Simulation summary

Crystal, Symmetry, System, Theory, Remark, Result, observed
ScNa2SbSe4, "P2/m, #10", -, PBEsol, -, Debye characteristic temperature from elastic data 273.9 K, -
Ni4Ta3, "I4/mmm, #139", -2% uniaxial strain parallel to [100], r2SCAN, -, lattice constant c 19.48 Å; mass density 13.52 g/cm^3; nearest-neighbor distance averaged over all atoms 2.574 Å; shortest Ta nearest-neighbour distance 2.573 Å; d_max from Ta to its first coordination shell 3.182 Å; average transverse strain 0.790 %, -
wurtzite mercury(II) selenide, "P63mc, #186", -, HSE06, doubtful: it includes the strain energy of another functional's geometry, enthalpy of formation -0.30 eV per atom, "HgSe (α, F-43m): formation enthalpy = -58 kJ/mol (298 K, average of high-temperature measurements, third law vapour pressure)"
Ta5TiGe3, "R3, #146", "under biaxial strain of +1.6% in the (0001) plane, other dimensions fixed", PBEsol, -, electronic density of states near the Fermi level (within about 0.2 eV) 0.483 states/eV per atom; energy difference ΔE with respect to the unstrained lattice 8.843 meV/atom; mean in-plane normal stress in the tension-positive convention 4.900 GPa, -